{"compound": "hexagonal GaN", "system": "Ir dopant on a Ga site, charge 0, spin 1, about Cs symmetry, nucleus: Ga with 4 N at 1.93 to 1.95 Å, 3.15 Å from the atom with the most spin, mean of 2 alike", "method": "r2SCAN on HSE06 geometries", "remark": "the isotropic part lacks core polarization; in a test radical the isotropic part was over 25% off the all-electron value", "isotropic ⁶⁹Ga hyperfine coupling a [MHz]": 8.86, "axial ⁶⁹Ga hyperfine coupling b (A∥ = a + 2b) [MHz]": -1.12}
{"compound": "β-Ga2O3", "space_group": "C2/m, #12", "system": "Se dopant on an O site, charge +3, spin 1/2, on the O site with 3 Ga at a mean 1.91 Å, about C1 symmetry, nucleus: Ga with 4 O at 1.81 to 1.89 Å, 3.1 Å from the atom with the most spin", "method": "HSE06", "remark": "this charge is never the stable one; the isotropic part lacks core polarization", "isotropic ⁶⁹Ga hyperfine coupling a [MHz]": -22.3, "axial ⁶⁹Ga hyperfine coupling b (A∥ = a + 2b) [MHz]": 0.41}